DFT results

We ran r2SCAN+rVV10 on TlAgHfCl$_6$ [P-31c] (remark: has imaginary modes) and found that its most negative phonon frequency is -25 cm-1 and its highest phonon frequency ω$_{max}$ is 325 cm-1. When Hf2Ni2InBi [I-42d] (at 600 K) is calculated with r2SCAN meta-GGA, the phonon frequency at 50% of cumulative κ$_{lat}$ (grain size 100 nm) is 70 cm-1 and the phonon frequency at 90% of cumulative κ$_{lat}$ (grain size 100 nm) is 115 cm-1. We ran r2SCAN meta-GGA on CuSbF7 [Imma] (remark: without LO-TO splitting) and found that its highest-frequency Γ mode without LO–TO splitting is 707 cm-1. We ran r2SCAN+SOC on electrons in CaSnS$_2$ [P2$_1$/m] (remark: The undoped crystal's own electrons and holes change the coefficient by 10 μV/K or more up to 10¹⁸ per cm³ at 900 K, and the second set's often at heavier doping and lower temperature too. Those values hang on the gap, and on giving electrons and holes the same relaxation time. r2SCAN usually makes a gap too narrow. HSE06 gives these bands a gap of 0.81 eV) and found that its 900 K Seebeck coefficient when doped to 1e+18 carriers per cubic centimeter is -233 μV/K, its 900 K Seebeck coefficient when doped to 1e+19 carriers per cubic centimeter is -291 μV/K and its 900 K Seebeck coefficient when doped to 1e+20 carriers per cubic centimeter is -139 μV/K. When Ba5CrN5 [C2/m] (at 300 K) is calculated with r2SCAN+rVV10, the phonon frequency at 50% of cumulative κ$_{lat}$ (grain size 100 nm) is 36 cm-1 and the phonon frequency at 90% of cumulative κ$_{lat}$ (grain size 100 nm) is 113 cm-1. We ran r2SCAN+U and HSE06 on CaBi2FeO6 [R3] and found that its low-frequency dielectric constant is 32.3. When PZT 50/50 [P4mm] is calculated with r2SCAN meta-GGA, the mean on-site interatomic force constant (IFC) for Pb is 90 N/m, the mean on-site interatomic force constant (IFC) for Zr is 344 N/m, the mean on-site interatomic force constant (IFC) for Ti is 392 N/m and the mean on-site interatomic force constant (IFC) for O is 167 N/m. We ran r2SCAN+rVV10 on gamma-zinc chloride (at 300 K) and found that its median free path ℓ of the phonons that carry heat is 9.8 nm, its κ-weighted median phonon speed is 2.1 km s⁻¹ and its median phonon lifetime (heat-carrying modes) is 4.0 ps.